Calculated properties

Compound & Space group & Functional & Stokes shift of Ce(III) luminescence [eV] \\
\hline
monoclinic K$_{2}$Sr$_{3}$Br$_{8}$ & C2 & r2SCAN+U ΔSCF & 0.13 \\
trigonal Sr$_{3}$Ga$_{3}$SbSi$_{2}$O$_{14}$ & P321 & r2SCAN+U ΔSCF & 0.32 \\